Calculated properties

According to DFT (r2SCAN), Sr2AgSn3 [Cm] has an absorptive part of the interband relative permittivity at 0.5 eV of 35, an absorptive part of the interband relative permittivity at 0.75 eV of 27, an absorptive part of the interband relative permittivity at 1 eV of 30, an absorptive part of the interband relative permittivity at 1.25 eV of 26, an absorptive part of the interband relative permittivity at 1.5 eV of 23 and an absorptive part of the interband relative permittivity at 2 eV of 20.